Simulation summary

Formula; Symmetry; Method; Average volume per atom [Å³ per atom]
NaLaAuSb; F-43m; r²SCAN; 26.8